1. BiGa4N4Ti7 (Cm, monoclinic), two solute atoms near each other: DFT-HSE06 (remark: doubtful: it includes the strain energy of another functional's geometry) interaction energy of the pair (negative for attraction) -3.560 eV
2. Al28As12In7S2Sb21 (P1, triclinic), dopants on mutually distant sites: DFT-PBEsol (remark: doubtful) interaction energy of the pair (negative for attraction) 0.063 eV
3. AlC2Ge13 (P1, triclinic), dopants on mutually distant sites: PET-MAD-S 1.6 (machine-learned potential) interaction energy of the pair (negative for attraction) 0.104 eV
4. Ni7PdPt8 (C2/m, monoclinic), dopants on mutually distant sites: DFT-HSE06 (remark: doubtful: it includes the strain energy of another functional's geometry) interaction energy of the pair (negative for attraction) -0.751 eV
5. Au5Ba2Br10Rb13 (P1, triclinic), two solute atoms near each other: rev-vdW-DF2 (remark: doubtful: it includes the strain energy of another functional's geometry) interaction energy of the pair (negative for attraction) 0.501 eV
6. Ge3Bi12Si2Te19 (Cm), close pair: DFT-HSE06 (remark: doubtful: it includes the strain energy of another functional's geometry) interaction energy of the pair (negative for attraction) -1.222 eV
7. Ba2Pd4S7Sb (P1, triclinic), intermediate pair: optB86b-vdW (remark: doubtful: it includes the strain energy of another functional's geometry) interaction energy of the pair (negative for attraction) -0.726 eV
8. Nb9Se2Te16 (Cm, monoclinic), intermediate pair: SCAN+rVV10 (remark: doubtful: it includes the strain energy of another functional's geometry) interaction energy of the pair (negative for attraction) 0.266 eV
9. Ta4PdIr11 (P4/mmm), middle pair: mBEEF (remark: doubtful: it includes the strain energy of another functional's geometry) interaction energy of the pair (negative for attraction) 0.095 eV
10. Li2Ga22Ge3 (P1), close pair: DFT (LDA) (remark: doubtful: it includes the strain energy of another functional's geometry) interaction energy of the pair (negative for attraction) -0.423 eV
11. ClPd3Pt3S11 (P1, triclinic), dopants on mutually distant sites: MACE-MPA-0 (machine-learned potential) (remark: doubtful: it includes the strain energy of another functional's geometry) interaction energy of the pair (negative for attraction) -0.054 eV
12. Ag13O24S2Sc13 (P-1, triclinic), two solute atoms near each other: DFT-PBEsol interaction energy of the pair (negative for attraction) -0.135 eV
13. AlGa6InSb8 (Pm, monoclinic), intermediate pair: PET-OMat-S (machine-learned potential) interaction energy of the pair (negative for attraction) 0.002 eV
14. La6Pd12PtZn4 (Amm2, orthorhombic), intermediate pair: DFT-HSE06 (remark: doubtful: it includes the strain energy of another functional's geometry) interaction energy of the pair (negative for attraction) 0.541 eV
15. Ba5CaSi12 (R3m, rhombohedral), intermediate pair: DFT-HSE06 (remark: doubtful: it includes the strain energy of another functional's geometry) interaction energy of the pair (negative for attraction) -0.018 eV
16. Cd4O7SeZn4 (Cm, monoclinic), intermediate pair: MACE-MPA-0 (machine-learned potential) interaction energy of the pair (negative for attraction) -0.450 eV
17. Ag4IrPt11 (Amm2, orthorhombic), two solute atoms near each other: PET-OMat-S (machine-learned potential) interaction energy of the pair (negative for attraction) -0.055 eV
18. Mo10Nb5Zr (I4_1/amd, tetragonal), dopants on mutually distant sites: DFT-HSE06 (remark: doubtful: it includes the strain energy of another functional's geometry) interaction energy of the pair (negative for attraction) 0.111 eV
19. As5Ga2In6P2Te (P3m1, trigonal), dopants on mutually distant sites: DFT-PBEsol (remark: doubtful) interaction energy of the pair (negative for attraction) 0.278 eV
20. RuNi3InSi7 (Amm2), middle pair: rev-vdW-DF2 (remark: doubtful: it includes the strain energy of another functional's geometry) interaction energy of the pair (negative for attraction) -0.135 eV
21. Al7Ir4PbTa4 (I4/mmm, tetragonal), intermediate pair: CHGNet 0.3.0 (machine-learned potential) interaction energy of the pair (negative for attraction) -0.073 eV
22. Hf6NiPd5Ga6 (P-6), middle pair: TM (remark: doubtful: it includes the strain energy of another functional's geometry) interaction energy of the pair (negative for attraction) -0.032 eV
23. Al7Au16Ge (Fmmm, orthorhombic), two solute atoms near each other: DFT (LDA) (remark: doubtful: it includes the strain energy of another functional's geometry) interaction energy of the pair (negative for attraction) -0.121 eV
24. LiHg11Se6Te6 (P1), far pair: MACE-MPA-0+D3(BJ) (machine-learned potential) interaction energy of the pair (negative for attraction) 0.486 eV